First-principles data

compound	case	method	remark	result
AlB2-type yttrium disilicide	cell and coordinates from the r²SCAN meta-GGA	r2SCAN with spin–orbit coupling	the lattice has imaginary phonons at 295 K in one or more functionals	mean Fermi velocity v_F 8.12 ×10⁵ m/s
gas-phase reaction Ru(EtCp)Me(CO)2 + NH3 → Ru(EtCp)(NH2)(CO)2 + CH4	-	r2SCAN-D4//PBE0-D3(BJ)	not checked against measurements; the barrier from the reactants' complex may be much higher	one-step enthalpic barrier at 298 K, measured from the isolated reactants 201.0 kJ mol⁻¹
V_N near the a-Al2O3/a-Si3N4 interface	0.2 Å deep in the a-Si3N4 layer measured from interface 2, bonded to 2 Al and 2 Si	HSE06	one site in one model; the defect moves or rebonds away from this site; includes a wider rearrangement of the stack; this method missed its lab check	U_eff (q = +1) 0.72 eV
inward diffusion of O at the Ni-terminated δ-Ni2Si(100) surface	axes b < a < c, the most weakly bound atom of an adsorbed layer of 5.7 O atoms/nm² (3 per cell), with the others left on the surface, from its most stable site up to 2.15 Å deep to that 2.15 to 4.3 Å deep	BEEF-vdW on rescaled rev-vdW-DF2 geometries	not checked against measurements; a whole plane shifted sideways, so it may depend on the slab's size	overall activation barrier E_a (not ZPE-corrected) 2.21 eV
tetragonal (P42/nmc) phase of ZrO2 doped with Gd on 18.8% of cation sites, with 4.69% of the O sites vacant for charge compensation	stress-free, Zr26Gd6O61 SQS supercell, one configuration	r2SCAN+rVV10	this method missed its lab check; the polar phase is strongly distorted; a more distorted form of the stress-free polar phase is lower; nearer to cubic than to tetragonal	total energy difference with respect to the polar Pca2_1 polymorph -73.4 meV per formula unit
a-HfO2 (6.7 OH/nm²)	Cl atom (bonded to Mo; one of 2 alike) of intact adsorbed MoOCl4, surface coverage 0.84 nm⁻²	r2SCAN ΔSCF on r2SCAN+rVV10 geometries	not checked against measurements; one small patch, and a learned potential made the glass; at best metastable, as a reacted form is lower; a bond of the surface opens	Cl 2p3/2 CLS in the initial-state approximation, relative to Cl bonded to Mo in isolated MoOCl4 molecules -1.40 eV
gas-phase reaction Ga(EtCp) → Ga + EtCp	-	ωB97M-V//PBE0-D3(BJ)	not checked against measurements	bond dissociation enthalpy at 298 K 338.6 kJ mol⁻¹; ΔG_rxn at 298 K and 1 bar 298 kJ mol⁻¹; ΔG_rxn at 500 K and 1 bar 269 kJ mol⁻¹; ΔG_rxn at 700 K and 1 bar 240 kJ mol⁻¹
amorphous Si2N2O with 1.7 NH2, 3.4 OH and 3.4 NH per nm²	etch step (*N)(*O)2Si(NH2) + HF(g) + H2O(g) → (*N)(*O)2SiF + H2O(g) + NH3(g) (HF replacing NH2, with H2O as the proton's relay), at the Si that starts bonded to O at 1.63, O at 1.64, N at 1.71 and N at 1.72 Å, whose 1.71 Å bond breaks, 1.18 nm² cell	HSE06-D3(BJ)//r2SCAN+rVV10	not checked against measurements; its edge-sharing tetrahedra may be unusually reactive; one patch of a glass that a learned potential made; one site of one small amorphous model; the surface is metastable, as it has a lower form	energy of the separated products relative to the separated reactants -0.82 eV; reaction energy ΔE_r (free reactants to adsorbed products, desorption excluded) -2.04 eV; combined desorption energy of the two volatile products 1.22 eV
the gas-phase dissociative electron attachment e⁻ + HfCl3(OEt) → HfCl3 + OEt⁻	-	B2GP-PLYP-D3(BJ)//ωB97X-D3(BJ)	not checked against measurements	reaction threshold energy from thermochemistry at 0 K 3.89 eV
gas-phase reaction LaCp2(nPr) → LaCp2 + nPr	-	CCSD(T)//PBE0-D3(BJ)	not checked against measurements; a large T1 diagnostic	bond dissociation enthalpy at 298 K 268.5 kJ mol⁻¹
pristine Pt(111)	inhibitor layer of butanethiol (bound by BuSH → C4H9S* + ½ H2), slab cell with a surface area of 1.67 nm²	rev-vdW-DF2//r2SCAN+rVV10	r2SCAN+rVV10 missed its lab check on layers' densities and losses	reaction energy per newly adsorbed molecule as the surface density rises from 0 to 0.6 molecules/nm² -1.86 eV; reaction energy per newly adsorbed molecule as the surface density rises from 0.6 to 1.2 molecules/nm² -1.90 eV; reaction energy per newly adsorbed molecule as the surface density rises from 1.2 to 1.8 molecules/nm² -1.80 eV; reaction energy per newly adsorbed molecule as the surface density rises from 1.8 to 2.4 molecules/nm² -1.77 eV; reaction energy per newly adsorbed molecule as the surface density rises from 2.4 to 3.6 molecules/nm² -1.44 eV; reaction energy per newly adsorbed molecule as the surface density rises from 3.6 to 4.2 molecules/nm² -1.54 eV
bare Mo(110) surface	C atom (bonded to H and 2 C, and to Mo of the surface; C-C 1.43 to 1.45 Å, C-surface Mo 2.55 Å; one of 3 alike) of intact adsorbed benzene, surface coverage 0.89 nm⁻²	r2SCAN ΔSCF on r2SCAN+rVV10 geometries	its lab check passed, but had no case like this	C 1s BE (vs. E_F, one-point calibration to experiment) 284.54 eV